Simulation summary

| formula | system | method | remark | reaction energy, ΔE [eV] |
|---|---|---|---|---|
| non-defective Hf-O bond near the HfO₂-on-Si(001) interface | 1.7 Å into the amorphous HfO2 from interface 1, the upper (001) face of Si against HfO2, total charge 0, reaction: among the atoms of Hf-O + HF, a step that breaks Si-O, O-Hf, O-H and Hf-F and forms Si-F, O-H and O-Hf | r2SCAN+rVV10 | one path at one site in one model; an end point may not be fully relaxed; not checked against measurements | 1.50 |
| V_O near the interfaces of SiO₂ on polar-terminated Al₀.₂₅Ga₀.₇₅N | 5.9 Å into the amorphous SiO2 from interface 1, the metal face, (0001), of Al0.25Ga0.75N against SiO2, total charge 0, reaction: among the atoms of Si-Si + a free H atom, a step that forms Si-H | HISS | one path at one site in one model; the start was held apart, and is no minimum; not checked against measurements | -3.46 |
| Ge dangling bond, two Ge and one Si backbonds, near the SiO₂/Si₀.₂₅Ge₀.₇₅(001) interface with relaxed Si₀.₂₅Ge₀.₇₅ | 0.5 Å into the Si0.25Ge0.75 from interface 2, total charge +1, reaction: Ge-H → bare Ge + H in a nearby bond | HSE06 | one path at one site in one model; a carrier stays in the bands, so the reacting atoms have another charge; this method missed its lab check | 1.44 |
| near-interface oxygen vacancy in a-SiO₂/a-InGaZnO₄ | 0.8 Å into the amorphous InGaZnO4 from interface 1, total charge +2, reaction: among the atoms of H in the O vacancy + H on a nearby anion, a step that breaks Zn-O, Zn-O, O-H and Si-H and forms Ga-O, Zn-O, Zn-O, O-H and Si-H | HISS | one path at one site in one model; may include a change elsewhere in the stack; only one step of a longer route, starting from an intermediate; the reactants have a lower arrangement; not checked against measurements | 0.14 |
| arsenic dangling bond backed by two Ga atoms and one As atom, near an Al₂O₃/GaAs(001) (As-terminated) interface | 1.2 Å into the GaAs from interface 1, the upper As-terminated (001) face of GaAs against Al2O3, total charge 0, reaction: among the atoms of As• + HCl, a step that breaks Cl-H and forms As-H | HISS | one path at one site in one model; not checked against measurements | -1.96 |
| regular aluminum–tin bond near the interface of amorphous Al₂O₃ on SnO(001) | 0.7 Å into the SnO from interface 1, total charge 0, reaction: Al-Sn + HF → Al-F + H-Sn | RPBE | one path at one site in one model; may include a change elsewhere in the stack; the end differs between HSE06 and r2SCAN; not checked against measurements | 0.60 |
| an N dangling bond (backed by three Si) near the interface of Si3N4 on Si(111) | 5.2 Å into the amorphous Si3N4 from interface 1, total charge 0, reaction: N-H + H′2 → N-H′ + HH′ | HISS | one path at one site in one model; not checked against measurements | 0.00 |
| a Si dangling bond (backed by three O) near the interface of SiO2 on Si(110) | 4.3 Å into the amorphous SiO2 from interface 2, total charge 0, reaction: Si• + H2O → Si-OH + H | r2SCAN | one path at one site in one model; an end point may not be fully relaxed; the path dips below its end; not checked against measurements | -0.47 |
| threefold-coordinated Si atom with one dangling bond and three C neighbours, near the interface between SiO₂ and 4H-SiC(11̄00) | 0.2 Å into the 4H-SiC from interface 1, total charge 0, reaction: Si• + HF → Si-F + H | r2SCAN+rVV10 | one path at one site in one model; the released atom ends up bonded, not free; the products have a lower arrangement; not checked against measurements | -0.02 |
| a Ge dangling bond (backed by three Ge) near the interface of Al2O3 on Ge(001) | 0.6 Å into the Ge from interface 2, the lower (001) face of Ge against Al2O3, total charge 0, reaction: among the atoms of Ge• + HCl, a step that breaks O-Al, Al-Cl, O-H and Al-Cl and forms Ge-Cl, Ge-H and Al-O | LC-ωPBE | one path at one site in one model; not checked against measurements | 2.09 |
| near-interfacial oxygen vacancy in the SiO₂/GaN(11̄00) system | 0.7 Å into the amorphous SiO2 from interface 1, total charge 0, reaction: the O vacancy + H2 → 2 H on its cations | HSE06 | one path at one site in one model; an end point may not be fully relaxed; the path dips below its start; the end differs between HSE06 and r2SCAN; not checked against measurements | 0.66 |
| dangling bond on a Ga atom back-bonded to two Sb and one O, near the interface between Al₂O₃ and GaSb(001) terminated by Ga | 0.2 Å into the GaSb from interface 1, the upper cation-terminated (001) face of GaSb against Al2O3, total charge 0, reaction: Ga• + HF → Ga-F + H | HSE06 | one path at one site in one model; the released atom ends up bonded, not free; an end point may not be fully relaxed; the path dips below its start; the reactants have a lower arrangement; the products have a lower arrangement; not checked against measurements | -0.19 |
| Si dangling bond back-bonded to three O atoms near the interface of SiO₂ on Si₀.₇₅Ge₀.₂₅(110) strained to Si | 4.3 Å into the amorphous SiO2 from interface 2, total charge 0, reaction: Si-H + NH3 → Si-NH2 + H2 | HISS | one path at one site in one model; an end point may not be fully relaxed; may include a change elsewhere in the stack; the path dips below its start; the path dips below its end; the reactants have a lower arrangement; not checked against measurements | -0.61 |
| near-interface oxygen vacancy in a-La₂O₃/a-SiO₂ | 2.4 Å into the amorphous La2O3 from interface 1, total charge 0, reaction: the O vacancy + H2 → 2 H on its cations | r2SCAN+rVV10 | one path at one site in one model; the start was held apart, and is no minimum; a lower spin state wasn't relaxed; not checked against measurements | -1.59 |
| dangling bond on a silicon atom with two Si and one O nearest neighbors, in the vicinity of the HfSiO₄/Si(001) interface | 0.7 Å into the Si from interface 1, the upper (001) face of Si against HfSiO4, total charge 0, reaction: among the atoms of Si• + HCl, a step that breaks O-Hf and O-H and forms Si-H and Si-Cl | LC-ωPBE | one path at one site in one model; the start was held apart, and is no minimum; not checked against measurements | -0.82 |
| near-interface Ge dangling bond with two Si and one Ge back-bonds at SiO₂ on strain-relaxed Si₀.₅Ge₀.₅(001) | 0.9 Å into the Si0.5Ge0.5 from interface 1, total charge 0, reaction: Ge• + HCl → Ge-Cl + H | r2SCAN+rVV10 | one path at one site in one model; the released atom ends up bonded, not free; an end point may not be fully relaxed; the path dips below its start; the path dips below its end; the products have a lower arrangement; not checked against measurements | -0.32 |
| near-interface oxygen vacancy in a-Al₂O₃/a-SiO₂ | 0.9 Å into the amorphous SiO2 from interface 1, total charge 0, reaction: Si-Si + H2O → Si-OH + H-Si | HISS | one path at one site in one model; an end point may not be fully relaxed; the path dips below its end; the products have a lower arrangement; not checked against measurements | 0.67 |
| dangling bond on a germanium atom with two Ge and one O nearest neighbors, in the vicinity of the GeO₂/Ge(001) interface | 0.9 Å into the Ge from interface 1, total charge 0, reaction: Ge• + HF → Ge-F + H | LC-ωPBE | one path at one site in one model; the path dips below its end; not checked against measurements | 1.30 |